DFT results

the gas-phase insertion MoO2I2 + SiCl2 → MoO2(SiCl2I)I
functional: CCSD(T)//ωB97X-D3(BJ)
remark: the same calculation in ωB97M-V missed its lab check on transition metals' reaction enthalpies; a species has a lower, rearranged form
reaction enthalpy at 298 K: -99.7 kJ/mol

gas-phase reaction Al(C2H5)Cl2 → AlHCl2 + C2H4
functional: ωB97M-V//PBE0-D3(BJ)
remark: this method missed its lab check
reaction enthalpy at 298 K: 130.2 kJ/mol

gas-phase reaction Ru(C2H5)Cp(CO)2 + SiH(OSiH3)3 → Ru(Si(OSiH3)3)Cp(CO)2 + C2H6, second reactant: a molecular model of a hydride; surface modeled: silica
functional: PBE0-D3(BJ)//ωB97X-D3(BJ)
remark: not checked against measurements
reaction enthalpy at 298 K: -148.1 kJ/mol

gas-phase reaction PH2(SiH3) → PH + SiH4
functional: CCSD(T)//PBE0-D3(BJ)
remark: not checked against measurements
reaction enthalpy at 298 K: 227.7 kJ/mol

gas-phase reaction MoO2HI → MoO2 + HI
functional: r2SCAN-D4//PBE0-D3(BJ)
remark: not checked against measurements
reaction enthalpy at 298 K: 317.4 kJ/mol

gas-phase reaction MoOF3 + NH3 → MoOF2(NH2) + HF
functional: CCSD(T)//PBE0-D3(BJ)
remark: not checked against measurements
reaction enthalpy at 298 K: 16.7 kJ/mol

the gas-phase reaction Mo(MeCp)(CO)(NO) + Si(NH2)4 → MoH(NHSi(NH2)3)(MeCp)(CO)(NO), second reactant: a molecular model of an amino group; surface modeled: silicon nitride
functional: r2SCAN-D4//ωB97X-D3(BJ)
remark: not checked against measurements
reaction enthalpy at 298 K: -78.2 kJ/mol

gas-phase oxidative addition Ru(CH3)Cp(CO) + SiH2Cl2 → Ru(SiH2Cl)(CH3)CpCl(CO)
functional: PBE0-D3(BJ)//ωB97X-D3(BJ)
remark: the same calculation in ωB97M-V missed its lab check on transition metals' reaction enthalpies; the bond is only partly broken in the product
reaction enthalpy at 298 K: -104.1 kJ/mol

the gas-phase reaction Pt(CH3)2(CO)2 → Pt(CH3)(CO)2 + CH3
functional: PBE0-D3(BJ)
remark: not checked against measurements
reaction enthalpy at 298 K: 259.4 kJ/mol
reaction entropy at 298 K and 1 bar: 159 J/(mol K)

gas-phase reaction SiH3(OtBu) → SiH3(OH) + Me2C=CH2
functional: r2SCAN-D4//PBE0-D3(BJ)
remark: not checked against measurements
reaction enthalpy at 298 K: 62.5 kJ/mol

insertion reaction Al(CH3)2Cl + SiH2 → Al(SiH2Cl)(CH3)2 in the gas phase
functional: r2SCAN-D4//ωB97X-D3(BJ)
reaction enthalpy at 298 K: -163.8 kJ/mol

gas-phase reaction RuCpEt(CO)2 + H2O → RuEt(OH)(CO)2 + CpH
functional: ωB97M(2)//PBE0-D3(BJ)
remark: not checked against measurements
reaction enthalpy at 298 K: 210.2 kJ/mol